Crystal, Symmetry, Theory, Remark, Ratio of bulk to shear moduli (K/G), Longitudinal wave velocity [km/s], Transverse sound velocity [km/s], Average sound velocity [km/s], Debye temperature [K], Lower limit of lattice thermal conductivity [W/m·K]
Ag₆SiO₈S, I4₁/amd, r²SCAN, -, 3.68, 4.28, 1.91, 2.16, 269, 0.79
potassium rhodium chloride (K₃RhCl₆), P2₁/c, r2SCAN+rVV10, -, 2.07, 3.76, 2.04, 2.28, 230, 0.50
CH₅NTeZn, Pbca, r2SCAN+rVV10, -, 2.02, 2.85, 1.56, 1.74, 225, 0.63
intermetallic LaRuAl₄, Pmma, r²SCAN, "metallic, and in good metals electrons carry most of the heat", 1.56, 5.75, 3.38, 3.75, 416, 0.97
AgCuSe (copper silver selenide), Cm, r2SCAN+rVV10, -, 3.02, 3.03, 1.45, 1.63, 178, 0.45
intermetallic Sm₂PdGa₁₂, P4/nbm, r²SCAN, "metallic, and in good metals electrons carry most of the heat", 1.81, 4.40, 2.48, 2.76, 309, 0.74
intermetallic SrAg₄In₆, P-6m2, r²SCAN, "metallic, and in good metals electrons carry most of the heat", 4.17, 3.16, 1.35, 1.52, 158, 0.40
intermetallic Mg₈Ru, I4/mmm, r²SCAN, "metallic, and in good metals electrons carry most of the heat", 1.43, 5.85, 3.52, 3.89, 425, 0.97
C₉H₁₂LiNO₃, P-1, r2SCAN+rVV10, -, 2.33, 3.79, 1.98, 2.22, 322, 1.0
intermetallic ScZrCoIr, F-43m, r²SCAN, "metallic, and in good metals electrons carry most of the heat", 2.12, 5.17, 2.78, 3.11, 361, 0.91
Sc6C2S, P-31m, r²SCAN, "metallic, and in good metals electrons carry most of the heat", 2.23, 6.32, 3.35, 3.74, 418, 1.0
intermetallic Ta₂MoPt, P4/mmm, r²SCAN, "metallic, and in good metals electrons carry most of the heat", 3.01, 4.73, 2.27, 2.55, 298, 0.79
intermetallic BaFeAl₃, Pm-3m, r²SCAN, "metallic, and in good metals electrons carry most of the heat", 1.04, 5.48, 3.56, 3.90, 420, 0.92
CuV2F12, P-1, r2SCAN+rVV10, -, 1.57, 3.62, 2.12, 2.35, 306, 0.84
Mn4GaAl, P-1, r²SCAN, "metallic, and in good metals electrons carry most of the heat", 1.50, 5.12, 3.04, 3.36, 412, 1.1
intermetallic Sc₅Mg₂RhPt₂, P4/mbm, r²SCAN, "metallic, and in good metals electrons carry most of the heat", 3.46, 4.57, 2.09, 2.35, 255, 0.65